Formula	Space group	System	Functional	Remark	γ$_{surf}$ [J/m^2]
monoclinic Pb$_{2}$SO$_{4}$F$_{2}$(0 0 1) surface	C2/c	slab thickness = 8.2 Å	DFT-r2SCAN	-	0.31
trigonal CdGa$_{2}$HfO$_{6}$(11$\bar{2}$0) surface	P$\bar{3}$m1	slab thickness = 3.4 Å	DFT-HSE06	-	0.51
rhombohedral HfZrTi$_{2}$N$_{4}$(11$\bar{2}$0) surface	R$\bar{3}$m	slab thickness = 7.8 Å	DFT-r2SCAN	-	2.87
hexagonal ScMoC$_{2}$(11$\bar{2}$0) surface	P6$_{3}$/mmc	slab thickness = 6.2 Å	DFT-r2SCAN	-	2.72
tetragonal RhAuCu$_{2}$(1 1 0) surface	P4/mmm	slab thickness = 5.8 Å	PET-OMAD-S (machine-learned potential)	-	1.79
rhombohedral PdRhSe$_{3}$(10$\bar{1}$0) surface	R$\bar{3}$	slab thickness = 3.7 Å	DFT-PBEsol	-	0.46
Ti4C2AsP	P-6m2	(11-20) surface, 4.7 Å film	r2SCAN+SOC	-	2.28
orthorhombic YRuO$_{3}$(1 0 0) surface	Pnma	slab thickness = 5.8 Å	vdW-DF-C09	doubtful: it includes the strain energy of another functional's geometry	1.92
tetragonal Hf$_{2}$TiCrN$_{4}$(1 0 0) surface	I$\bar{4}$m2	slab thickness = 10.9 Å	r2SCAN+rVV10	doubtful: it includes the strain energy of another functional's geometry	1.66
tetragonal Zr$_{2}$TiZn$_{3}$(1 0 1) surface	P4/mmm	slab thickness = 12.2 Å	DFT (LDA)	doubtful: it includes the strain energy of another functional's geometry	2.23
orthorhombic Sr$_{2}$Au(0 0 1) surface	Pnnm	slab thickness = 9.0 Å	optB88-vdW	doubtful: it includes the strain energy of another functional's geometry	0.60
tetragonal Hf$_{2}$PdCu$_{2}$(1 0 0) surface	P4/mbm	slab thickness = 3.4 Å	vdW-DF-C09	doubtful: it includes the strain energy of another functional's geometry	2.34